compound  space group  theory  result
GdY3Ag4  P4/mmm  DFT-r2SCAN  partial DOS of Gd 5d states at E$_{F}$ per eV and Gd atom 0.67; partial DOS of Gd 4f states at E$_{F}$ per eV and Gd atom 0.043; partial DOS of Y 4d states at E$_{F}$ per eV and Y atom 0.79; partial DOS of Ag 4d states at E$_{F}$ per eV and Ag atom 0.054
CuRhTeO6  C2/c  r²SCAN+U  partial DOS of Cu 3d states at E$_{F}$ per eV and Cu atom 0.084; partial DOS of Rh 4d states at E$_{F}$ per eV and Rh atom 1.41; partial DOS of Te 5s states at E$_{F}$ per eV and Te atom 0.015; partial DOS of Te 5p states at E$_{F}$ per eV and Te atom 0.022; partial DOS of O 2p states at E$_{F}$ per eV and O atom 0.23